DFT results

Si at the Σ7 (321)[-111] symmetric tilt grain boundary in fcc Cu, one solute atom per 0.96 nm²
functional: RPBE
remark: the same calculation in r2SCAN missed its lab check
segregation energy from a substitutional site in bulk Cu (negative if bound) (most stable site): -0.38 eV